{"compound": "In₅GaAsPSb₄", "space_group": "No. 8", "method": "r2SCAN meta-GGA", "lattice constant a [Å]": 19.36, "lattice constant b [Å]": 4.456, "lattice constant c [Å]": 8.938, "density [g/cm³]": 5.472, "mean distance to the nearest neighbour [Å]": 2.646, "β of the conventional cell [°]": 103.3}
{"compound": "YSc₂GaN", "space_group": "No. 123", "method": "r2SCAN meta-GGA", "lattice constant a [Å]": 4.410, "lattice constant c [Å]": 4.691, "density [g/cm³]": 4.778, "mean distance to the nearest neighbour [Å]": 2.416}